Calculated properties

r2SCAN run on LiFe2Pt9 (space group #123) finished: modulus of rigidity = 95 GPa, modulus of elasticity = 250 GPa
r2SCAN run on SrCa2O3 (space group #164) finished: modulus of rigidity = 72 GPa, modulus of elasticity = 176 GPa
r2SCAN run on ZnBe5N4 (space group R3m) finished: modulus of rigidity = 134 GPa, modulus of elasticity = 332 GPa
r²SCAN+U run on NaMn6O8(PO4) (space group #142) finished: modulus of rigidity = 86 GPa, modulus of elasticity = 221 GPa